{"formula": "Ba3Hf2TiO9 (10-10)", "sg": "No. 164", "case": "outermost layer half a plane of O, subsurface BaTiO, from the bulk band edges", "xc": "DFT-HSE06", "electron affinity [eV]": 2.59}
{"formula": "C16H14N2O4Pb (110)", "sg": "No. 15", "case": "outermost layer half a plane of H, subsurface H, from the bulk band edges", "xc": "DFT-HSE06", "electron affinity [eV]": 2.37}
{"formula": "6H-perovskite Ba3CoSb2O9 (0001)", "case": "outermost layer half a plane of Co, subsurface BaO3, from the bulk band edges", "xc": "r2SCAN+U", "electron affinity [eV]": 2.04}
{"formula": "CdBe4Te5 (1110)", "sg": "No. 119", "case": "outermost layer Te, subsurface CdBe4Te3, from the bulk band edges", "xc": "r2SCAN+rVV10", "electron affinity [eV]": 3.12}
{"formula": "Sr2Ti6O13 (100)", "sg": "No. 12", "case": "outermost layer half a plane of O, subsurface Sr, from the bulk band edges", "xc": "r2SCAN+U", "electron affinity [eV]": 2.43}
{"formula": "chalcopyrite CuBSe2 (101)", "case": "outermost layer Cu, subsurface Se, from the bulk band edges", "xc": "DFT-HSE06", "electron affinity [eV]": 2.76}
{"formula": "BeZnGe2As4 (110)", "sg": "No. 82", "case": "outermost layer BeGeAs2, subsurface As, from the bulk band edges", "xc": "DFT-HSE06", "electron affinity [eV]": 4.06}
{"formula": "LiYSiO4", "sg": "P21/c", "case": "(011) surface, ending in Li over O, from the bulk band edges", "xc": "DFT-HSE06", "electron affinity [eV]": -0.13}